Relaxed structures from a DFT study of a vacancy of P next to interstitial H in GaP (F-43m)

They can include metastable forms, forms that only their symmetry keeps from distorting, and reference structures, such as a clean host or a free molecule. Many lattices were held, and may come from another functional. Learned potentials proposed many of the starting structures, and made any amorphous part.

A supercell with the defect (108 Ga, 1 H and 107 P atoms), relaxed in r2SCAN:
216
Lattice="0 0 16.3558 0 16.3559 0 -16.3559 0 0" pbc="T T T"
Ga -5.414 0.007 0.021
Ga -13.649 2.728 0.004
Ga -8.169 2.712 0.001
Ga -10.898 5.438 0
Ga -0.001 5.457 0.002
Ga -10.917 10.926 0.001
Ga -8.172 13.641 0.006
Ga -10.915 16.353 0.006
Ga -2.657 13.44 0.069
Ga -0.378 0.081 0.358
P -4.068 1.408 1.343
P -14.962 12.196 1.335
P -15.027 1.399 1.379
P -9.542 1.356 1.363
P -12.27 4.085 1.366
P -6.816 4.088 1.359
P -1.363 4.104 1.362
P -14.983 6.813 1.363
P -9.539 6.809 1.363
P -4.098 6.814 1.363
P -12.252 9.53 1.358
P -6.823 9.537 1.37
P -1.361 9.513 1.365
P -4.103 12.208 1.408
P -9.541 12.279 1.364
H -1.33 13.763 1.396
P -12.289 14.994 1.363
P -6.796 14.996 1.363
Ga -2.368 0.081 2.348
Ga -0.099 13.428 2.627
Ga -13.679 -0.001 2.703
Ga -8.17 -0.002 2.722
Ga -10.917 2.709 2.725
Ga -5.44 2.734 2.723
Ga -8.185 5.438 2.726
Ga -13.609 5.468 2.731
Ga -2.724 5.457 2.725
Ga -16.348 8.162 2.734
Ga -10.884 8.183 2.73
Ga -5.467 8.161 2.73
Ga -13.609 10.87 2.738
Ga -8.165 10.928 2.727
Ga -10.912 13.639 2.721
Ga -5.402 13.672 2.737
Ga -16.321 2.788 2.761
Ga -2.738 10.834 2.755
P -3.89 15.068 3.892
P -15.123 14.953 3.959
P -12.294 1.343 4.081
P -6.793 1.356 4.074
P -1.347 1.399 4.055
P -14.966 4.135 4.116
P -9.544 4.067 4.089
P -4.09 4.101 4.09
P -12.245 6.824 4.097
P -6.83 6.804 4.094
P -1.363 6.813 4.099
P -14.984 9.522 4.098
P -4.111 9.505 4.112
P -9.53 9.562 4.09
P -1.391 12.196 4.12
P -12.274 12.27 4.081
P -6.787 12.294 4.082
P -9.54 14.995 4.084
Ga -5.342 16.344 5.343
Ga -0.022 -0.001 5.403
Ga -8.169 2.707 5.448
Ga -2.722 2.729 5.433
Ga -13.698 13.632 5.384
Ga -8.162 13.642 5.446
Ga -2.731 13.665 5.399
Ga -10.917 16.349 5.443
Ga -13.629 2.724 5.453
Ga -10.896 5.442 5.455
Ga -5.457 5.45 5.458
Ga -16.351 5.468 5.473
Ga -13.616 8.173 5.466
Ga -8.18 8.184 5.454
Ga -2.729 8.161 5.469
Ga -16.343 10.87 5.473
Ga -10.902 10.918 5.456
Ga -5.453 10.912 5.454
P -15.001 1.343 6.788
P -9.544 1.349 6.809
P -4.073 1.357 6.793
P -12.262 4.081 6.82
P -6.817 4.078 6.816
P -1.359 4.085 6.812
P -14.985 6.824 6.837
P -9.539 6.815 6.816
P -4.095 6.805 6.83
P -6.816 9.549 6.817
P -1.368 9.53 6.83
P -12.261 9.552 6.821
P -15 12.27 6.808
P -9.533 12.283 6.813
P -4.08 12.293 6.787
P -12.307 14.981 6.775
P -6.758 15.013 6.758
P -1.363 14.994 6.793
Ga -10.901 2.715 8.181
Ga -5.449 2.708 8.167
Ga -0.001 2.709 8.165
Ga -13.627 5.442 8.186
Ga -8.177 5.449 8.177
Ga -2.726 5.438 8.184
Ga -16.352 8.183 8.198
Ga -10.902 8.179 8.18
Ga -5.453 8.185 8.181
Ga -13.626 10.918 8.18
Ga -8.179 10.913 8.18
Ga -2.725 10.926 8.165
Ga -10.918 13.638 8.164
Ga -5.446 13.641 8.162
Ga -0.005 13.639 8.17
Ga -13.639 16.349 8.165
Ga -8.156 16.348 8.154
Ga -2.72 16.353 8.167
P -12.273 1.349 9.538
P -6.811 1.351 9.54
P -1.363 1.355 9.54
P -14.993 4.067 9.537
P -9.541 4.085 9.54
P -4.09 4.07 9.542
P -12.266 6.815 9.543
P -6.816 6.816 9.539
P -1.363 6.809 9.543
P -9.54 9.547 9.542
P -4.089 9.562 9.532
P -12.269 12.283 9.549
P -6.811 12.283 9.535
P -1.362 12.279 9.541
P -14.998 14.995 9.542
P -9.543 14.997 9.539
P -4.084 14.995 9.538
P -14.991 9.562 9.552
Ga -0.004 -0.002 10.912
Ga -13.633 2.707 10.913
Ga -8.182 2.716 10.9
Ga -2.725 2.712 10.913
Ga -10.904 5.449 10.904
Ga -5.455 5.445 10.896
Ga 0 5.438 10.897
Ga -13.628 8.184 10.902
Ga -8.178 8.18 10.903
Ga -2.728 8.187 10.889
Ga -10.901 10.913 10.903
Ga -5.453 10.92 10.904
Ga 0.001 10.928 10.917
Ga -13.636 13.642 10.92
Ga -8.168 13.638 10.914
Ga -2.72 13.641 10.91
Ga -10.928 16.348 10.926
Ga -5.445 16.351 10.912
P -4.096 6.827 12.247
P -4.085 1.347 12.287
P -15.007 1.356 12.289
P -9.541 1.351 12.271
P -12.266 4.078 12.264
P -6.821 4.083 12.261
P -1.367 4.088 12.266
P -14.987 6.804 12.252
P -9.542 6.816 12.266
P -12.265 9.549 12.266
P -1.356 9.537 12.259
P -6.819 9.554 12.263
P -15 12.294 12.295
P -9.547 12.283 12.271
P -4.078 12.274 12.277
P -12.323 15.013 12.323
P -6.781 14.985 12.3
P -1.363 14.996 12.286
Ga -10.915 2.708 13.633
Ga -5.455 2.726 13.627
Ga -0.003 2.734 13.642
Ga -13.624 5.45 13.625
Ga -8.186 5.445 13.627
Ga -2.73 5.469 13.609
Ga -16.351 8.161 13.614
Ga -10.901 8.184 13.628
Ga -5.463 8.176 13.619
Ga -13.628 10.912 13.629
Ga -8.178 10.92 13.629
Ga -2.734 10.882 13.62
Ga -10.92 13.641 13.636
Ga -8.17 16.351 13.637
Ga -2.705 0.007 13.668
Ga -5.394 13.635 13.688
Ga -16.345 13.672 13.68
Ga -13.739 16.344 13.74
P -6.795 1.347 14.997
P -12.289 1.357 15.008
P -1.383 1.408 15.014
P -14.992 4.101 14.991
P -9.54 4.07 14.992
P -4.118 4.137 14.964
P -12.252 6.805 14.987
P -6.835 6.827 14.986
P -1.362 6.814 14.983
P -14.969 9.505 14.97
P -4.093 9.527 14.989
P -9.55 9.562 14.993
P -1.318 12.208 14.979
P -12.294 12.293 15.002
P -6.804 12.274 15.003
P -9.544 14.995 14.998
P -3.974 14.967 15.108
P -15.19 15.068 15.192
Ga -2.763 2.791 16.318
Ga -16.327 10.834 16.344
Ga -5.462 10.881 16.347
Ga -5.473 5.469 16.351
Ga -13.613 8.161 16.353
Ga -8.193 8.187 16.353
Ga -2.729 8.163 16.352
Ga -13.683 13.664 16.351
